Simulation summary

Compound	Method	Remark	Result
film of corundum-type Cr$_{2}$O$_{3}$(0001) on cubic CdS(111)B, lattice match 2	r2SCAN+rVV10	-	work of separation 1.07 J/m²; shortest distance across 2.21 Å; interface dipole -0.390 eV
P-4m2 AlInP2(112) [zincblende (110)] on P-3m1 ZrSe2(0001), fit 2	r2SCAN+rVV10	-	work of separation 0.233 J/m²; shortest distance across 3.16 Å; interface dipole -0.0843 eV
film of tetragonal Sn(101) on rhombohedral PtTe(0001)	r2SCAN+rVV10	-	work of separation 0.670 J/m²; shortest distance across 3.03 Å; contact potential -0.634 eV
film of trigonal BaMg$_{2}$P$_{2}$(10$\bar{1}$1) on hexagonal CdS(10$\bar{1}$0)	r2SCAN+rVV10	-	work of separation 0.760 J/m²; shortest distance across 2.54 Å; interface dipole -1.73 eV
film of 4H SiC(0001)B on hexagonal MoTe$_{2}$(0001), lattice match 2	r2SCAN+rVV10	-	work of separation 0.698 J/m²; shortest distance across 2.65 Å; interface dipole 0.622 eV
film of cubic La(100) on hexagonal WC(10$\bar{1}$1)	r2SCAN+rVV10	-	work of separation 3.24 J/m²; shortest distance across 2.65 Å; contact potential -1.36 eV
Ga(010) deposited on AlF$_{3}$(01$\bar{1}$2)	r2SCAN+rVV10	this method failed a lab check: a work of adhesion's change between two substrates	work of separation 0.430 J/m²; work of adhesion (at most twice the metal's surface energy) 0.433 J/m²; contact angle 132 degrees
Pbca ZnSb(100) on Fd-3m Si(110)	r2SCAN+rVV10	-	work of separation 1.56 J/m²; shortest distance across 2.34 Å; interface dipole -0.532 eV
film of rhombohedral ZnSnF$_{6}$(01$\bar{1}$2) on polar orthorhombic ZrO$_{2}$(210)	r2SCAN+rVV10	-	work of separation 1.04 J/m²; shortest distance across 1.95 Å; interface dipole 1.72 eV
P63/mmc Ti3SiC2(0001) on P-3m1 La2O3(0001)	r2SCAN+rVV10	this method failed a lab check: work of separation	work of separation 2.27 J/m²
film of cubic TmAu(110) on orthorhombic Cu$_{2}$GeTe$_{3}$(010)	r2SCAN+rVV10	-	work of separation 1.49 J/m²; shortest distance across 2.63 Å; contact potential -1.01 eV
film of L12 ThRh$_{3}$(111) on hexagonal Cr$_{2}$AlC(0001)	r2SCAN+rVV10	-	work of separation 4.78 J/m²; shortest distance across 2.60 Å; contact potential -0.849 eV
P-3m1 Sc2C(01-11) on P4/ncc Sr3SiO5(101)	r2SCAN+rVV10	this method failed a lab check: work of separation	work of separation 1.63 J/m²
R-3 BaSnF6(10-10) on I41/a SrWO4(001)	r2SCAN+rVV10	-	work of separation 0.625 J/m²; shortest distance across 2.47 Å; interface dipole 0.175 eV
Pnma TiSi(110) on R3m GeTe(11-20)	r2SCAN+rVV10	this method failed a lab check: work of separation	work of separation 1.37 J/m²
film of hexagonal MnSb(10$\bar{1}$0) on cubic TiN(100)	r2SCAN+rVV10	-	work of separation 0.816 J/m²; shortest distance across 2.94 Å; contact potential 1.87 eV
Ce(001) deposited on TiAl-terminated Ti$_{3}$AlC(001)	r2SCAN+rVV10	-	work of separation 2.34 J/m²; work of adhesion (at most twice the metal's surface energy) 2.34 J/m²; contact angle 53.3 degrees; spacing 2.46 Å
film of fcc Co(111) on hexagonal Pt$_{2}$B(0001)	r2SCAN+rVV10	-	work of separation 4.23 J/m²; shortest distance across 2.46 Å; contact potential -0.343 eV
film of polar orthorhombic ZrO$_{2}$(110) on orthorhombic Ag$_{2}$O$_{3}$(010)	r2SCAN+rVV10	-	work of separation 2.24 J/m²; shortest distance across 1.99 Å; interface dipole -0.892 eV
film of 3C-Ag(100) on cubic RbCl(100)	r2SCAN+rVV10	this method failed a lab check: work of separation	work of separation 0.343 J/m²
film of B2 LiTl(110) on cubic La$_{2}$O$_{3}$(110)	r2SCAN+rVV10	this method failed a lab check: work of separation	work of separation 1.11 J/m²
P2/c MgWO4(010) on R-3c TeO3(10-11)	r2SCAN+rVV10	-	work of separation 1.16 J/m²; shortest distance across 1.92 Å; interface dipole -2.27 eV
film of L12 ScRh$_{3}$(100) on hexagonal NiSb(10$\bar{1}$0), lattice match 4	r2SCAN+rVV10	-	work of separation 3.04 J/m²; shortest distance across 2.46 Å; contact potential 0.161 eV
film of orthorhombic PdGe(101) on orthorhombic PdSi(101), lattice match 3	r2SCAN+rVV10	-	work of separation 3.11 J/m²; shortest distance across 2.42 Å; contact potential -0.158 eV
film of cubic AlAs(100) on cubic perovskite KMgH$_{3}$(100), lattice match 3	r2SCAN+rVV10	-	work of separation 1.32 J/m²; shortest distance across 1.62 Å
P6/mmm TaB2(10-11) on Fm-3m Al(110), fit 3	r2SCAN+rVV10	-	work of separation 2.15 J/m²; shortest distance across 2.14 Å; contact potential 0.248 eV
film of cubic TiRu(100) on body-centered cubic Mo(100), lattice match 4	r2SCAN+rVV10	-	work of separation 6.74 J/m²; shortest distance across 2.77 Å; contact potential 0.0302 eV
film of monoclinic La$_{2}$Si$_{2}$O$_{7}$(011) on tetragonal BaTiO$_{3}$(110)	r2SCAN+rVV10	-	work of separation 1.13 J/m²; shortest distance across 2.10 Å; interface dipole -0.712 eV
Fm-3m Au(100) on Pm-3m YPd3(100), fit 2	r2SCAN+rVV10	-	work of separation 3.51 J/m²; shortest distance across 2.92 Å; contact potential 1.50 eV
P63/mmc Tl(10-10) on Fm-3m Pt(100)	r2SCAN+rVV10	-	work of separation 2.94 J/m²; shortest distance across 2.75 Å; contact potential -2.26 eV
film of tetragonal TlInSe$_{2}$(100) on orthorhombic Ag$_{3}$PSe$_{4}$(010)	r2SCAN+rVV10	-	work of separation 0.323 J/m²; shortest distance across 2.87 Å; interface dipole -0.179 eV
film of orthorhombic Rh$_{2}$O$_{3}$(100) on kesterite-type Cu$_{2}$ZnSnS$_{4}$(001), lattice match 3	r2SCAN+rVV10	-	work of separation 2.26 J/m²; shortest distance across 1.94 Å; interface dipole 0.550 eV